Q: What does HSE06 give for the neutral point defect Pd_Al (8-fold site) in Al6CuPd5 in P2/m (24-atom host supercell, chemical potentials taken from the elemental phases) (remark: doubtful: it includes the strain energy of another functional's geometry)?
A: The formation energy E_f is 0.2 eV.

Task: estimate the r2SCAN result for a neutral Pt-on-Ta antisite in TaPtAl in F-43m (24-atom cell, from the pure elements).
Answer: formation energy E_f 2.7 eV

Task: estimate the r2SCAN result for the neutral point defect Ag_Al (site 4 of 4) in Al5Ga2Ag in C2/m (32-atom host supercell, chemical potentials taken from the elemental phases).
Answer: formation energy E_f 0.0 eV

Task: estimate the LDA result for the neutral point defect V_Te (site 2 of 6) in Zn5Mg2STe6 in R3m (42-atom host supercell, chemical potentials taken from the elemental phases) (remark: doubtful: it includes the strain energy of another functional's geometry).
Answer: formation energy E_f 2.8 eV

Q: What does HSE06 give for the neutral point defect V_Ca in LaCaSe2 in I41/amd (32-atom host supercell, chemical potentials taken from the elemental phases) (remark: doubtful: it includes the strain energy of another functional's geometry)?
A: The formation energy E_f is 1.7 eV.

Task: estimate the rVV10 result for the neutral point defect Cl_i in PbCl2 in Fm-3m (24-atom supercell, Pb-rich conditions) (remark: doubtful: the cell, or its vacuum, may be too small for this result).
Answer: formation energy E_f 2.5 eV

Task: estimate the r2SCAN result for a neutral In-on-Ag antisite (6-fold site) in Sr3Ag8In3 in C2/m (28-atom cell, from the pure elements).
Answer: formation energy E_f -0.4 eV

Q: What does PET-MAD-S 1.6 (machine-learned potential) give for the neutral point defect V_N (next to 6 Sc) in Sc7YN8 in Fm-3m (32-atom host supercell, chemical potentials taken from the elemental phases)?
A: The formation energy E_f is 4.4 eV.